Crystal, Case, Method, Remark, "Adsorption energy for molecular (undissociated) adsorption, negative if favorable [eV]"
bare copper(111), "RuO4 adsorbed on a full inhibitor layer of trichloro(propyl)silane (bound by Si(nPr)Cl3 → SiC3H7Cl2* + Cl*; 2.0 per nm²), A = 1.48 nm² per cell", rev-vdW-DF2//r2SCAN+rVV10, not checked against measurements; it binds more strongly between the inhibitors, -0.53